[DFT-r2SCAN] Zr2CoIrAs2 (Pm): energy above hull = 25 meV/atom, cohesive energy = 5.78 eV/atom, density = 9.10 g/cm³, formation energy with spin-orbit coupling = -0.946 eV/atom